{"formula": "Ti4Ru2Fe4Ir2Zn3Ga", "sg": "Fmm2", "case": "at 4 GPa", "xc": "GAM", "remark": "doubtful", "net magnetization [Bohr magnetons per atom]": 0.35}